Calculated properties

1. 3C-silicon carbide, +3% biaxial strain in the (111) plane: PBE+D3 reciprocal of the direction-averaged inverse hole effective mass 0.501 m_0, strain energy E<sub>s</sub> 30.75 meV/atom, half-trace of the in-plane stress tensor (compression negative) 15.49 GPa; vs experiment: unstrained SiC (3C, F-43m): hole mass 0.45 m_e
2. Sn<sub>3</sub>Se<sub>4</sub>S<sub>2</sub>, freestanding sheet, +2% uniaxial strain in its plane, at right angles to a shortest lattice vector: GGA-PBE reciprocal of the direction-averaged inverse hole effective mass 0.459 m_0, strain energy E<sub>s</sub> 2.855 meV/atom, σ<sub>2D</sub> (uniaxial, tensile positive) 1.081 N/m